Simulation summary

When one impact of a neutral 75 eV Ar atom on clean Cu(111) surface (normal incidence, aimed at a point 0.1 Å from the middle of the widest gap between the top atoms, trajectory passing 1.36 Å and 1.47 Å from two topmost Cu atoms, slab at 0 K, at peak force on the projectile) is calculated with r2SCAN molecular dynamics (remark: one trajectory, not a mean), the force acting on the projectile is 55.7 eV/Å, the distance from the impinging particle to its closest copper neighbor is 1.42 Å, the vertical distance of the projectile below the host's top atom (negative above it) is 2.90 Å and the E_kin of the projectile is 2.59 eV.

We ran r2SCAN molecular dynamics on one impact of a neutral 35 eV Ar atom on isolated h-BN monolayer (incident along the normal, aimed at a point 0.1 Å from the middle of the widest gap between the top atoms, on a line that passes 1.35 Å from N at the top and 1.38 Å from B at the top, slab at 0 K, at the moment of the greatest force on the projectile) (remark: one trajectory, not a mean) and found that its force acting on the projectile is 27.3 eV/Å, its distance from the impinging particle to its closest boron neighbor is 1.81 Å, its vertical distance of the projectile below the host's top atom (negative above it) is -1.03 Å and its E_kin of the projectile is 15.55 eV.

When one impact of a neutral 25 eV Kr atom on Si(100)-(2×1), with one Br on each dimer atom (incident along the normal, aimed at a point 0.1 Å from the highest Si atom, on a line that passes 0.77 Å from Br 2.1 Å above the top and 0.10 Å from Si at the top, slab at 0 K, at the moment of the greatest force on the projectile) is calculated with r2SCAN molecular dynamics (remark: one trajectory, not a mean), the force acting on the projectile is 30.5 eV/Å, the distance from the impinging particle to its closest bromine neighbor is 1.85 Å, the vertical distance of the projectile below the host's top atom (negative above it) is -3.45 Å and the E_kin of the projectile is 7.88 eV.

When one impact of a neutral 25 eV Ar atom on α-quartz SiO2(0001) with 9.7 geminal silanols per nm², after 6.3 exchanges per nm² of OH for Cl (incident along the normal, aimed at a point 0.1 Å from the highest Si atom, on a line that passes 1.97 Å from Cl 2.7 Å above the top and 1.32 Å from H 1.7 Å above the top, slab at 0 K, at the moment of the greatest force on the projectile) is calculated with r2SCAN molecular dynamics (remark: one trajectory, not a mean), the force acting on the projectile is 27.1 eV/Å, the distance from the impinging particle to its closest chlorine neighbor is 1.81 Å and the vertical distance of the projectile below the host's top atom (negative above it) is -0.94 Å.

We ran r2SCAN molecular dynamics on one impact of a neutral 50 eV Ar atom on F- and NH-containing amorphous Si3N4 after atomic rearrangement (30° off-normal incidence, trajectory 1.59 Å from H 1.0 Å beneath the top and 1.66 Å from N 1.8 Å beneath the top, 0 K substrate, at the instant the projectile feels the largest force) (remark: one trajectory, not a mean; a learned potential made the glass) and found that its force acting on the projectile is 34.8 eV/Å, its distance from the impinging particle to its closest nitrogen neighbor is 1.51 Å and its E_kin of the projectile is 19.55 eV.

We ran r2SCAN molecular dynamics on one impact of a neutral 25 eV Xe atom on adsorbate-free TiN(100) (at normal incidence, lateral offsets 1.08 Å from N at the top and 1.12 Å from Ti 0.2 Å down from the top, surface at 0 K, at F_max on the projectile) (remark: one trajectory, not a mean) and found that its force acting on the projectile is 22.7 eV/Å, its distance from the impinging particle to its closest titanium neighbor is 2.04 Å, its vertical distance of the projectile below the host's top atom (negative above it) is -1.26 Å and its E_kin of the projectile is 10.19 eV.